the gas-phase dissociative ionization e⁻ + C5Me5H → C5Me5 + H⁺ + 2 e⁻, parent molecule: pentamethylcyclopentadiene by r2SCAN-D4//ωB97X-D3(BJ) → thermochemical threshold energy at 0 K 16.66 eV
formation of the NHF⁺/H⁻ ion pair in electron collisions with free NH2F molecules by r2SCAN-D4//ωB97X-D3(BJ) (remark: not checked against measurements; a ground state's spin is unsure) → thermochemical threshold energy at 0 K 14.69 eV
the gas-phase dissociative electron attachment e⁻ + GaH2(PH3) → GaH(PH3) + H⁻ by PBE0-D3(BJ)//ωB97X-D3(BJ) (remark: not checked against measurements) → thermochemical threshold energy at 0 K 1.34 eV
gas-phase dissociative ionization e⁻ + SiCl2(NHtBu) → SiCl(NHtBu) + Cl⁺ + 2 e⁻ by r2SCAN-D4//ωB97X-D3(BJ) (remark: not checked against measurements) → thermochemical threshold energy at 0 K 16.00 eV
gas-phase dissociative ionization e⁻ + ReO2(NMe2) → ReO2⁺ + NMe2 + 2 e⁻ by PBE0-D3(BJ)//ωB97X-D3(BJ) (remark: not checked against measurements; a ground state's spin is unsure) → thermochemical threshold energy at 0 K 13.62 eV
gas-phase dissociative electron attachment e⁻ + HfF4(NHMe2) → HfF3(NHMe2)⁻ + F by r2SCAN-D4//ωB97X-D3(BJ) (remark: not checked against measurements) → thermochemical threshold energy at 0 K 6.61 eV
formation of the CO⁺/F⁻ ion pair in electron collisions with free FCO molecules by r2SCAN-D4//ωB97X-D3(BJ) (remark: not checked against measurements) → thermochemical threshold energy at 0 K 12.49 eV
the gas-phase dissociative electron attachment e⁻ + Ta(SH)3 → Ta(SH)2 + SH⁻ by r2SCAN-D4//ωB97X-D3(BJ) (remark: not checked against measurements; a ground state's spin is unsure; the neutral has a lower form) → thermochemical threshold energy at 0 K 1.67 eV
gas-phase dissociative electron attachment e⁻ + Hf(NH2)(NMe2)2 → Hf(NH2)(NMe2)⁻ + NMe2 by r2SCAN-D4//ωB97X-D3(BJ) (remark: not checked against measurements) → thermochemical threshold energy at 0 K 3.66 eV
gas-phase dissociative electron attachment e⁻ + SiMe2F(NHSiMe3) → SiMe2(NHSiMe3)⁻ + F by r2SCAN-D4//ωB97X-D3(BJ) (remark: not checked against measurements) → thermochemical threshold energy at 0 K 5.94 eV
gas-phase dissociative ionization e⁻ + Zr(SMe)4 → Zr(SMe)3 + SMe⁺ + 2 e⁻ by B2GP-PLYP-D3(BJ)//ωB97X-D3(BJ) (remark: not checked against measurements) → thermochemical threshold energy at 0 K 12.95 eV
formation of the SbO⁺/Br⁻ ion pair in electron collisions with free SbOBr molecules by CCSD(T)//ωB97X-D3(BJ) (remark: not checked against measurements) → thermochemical threshold energy at 0 K 7.53 eV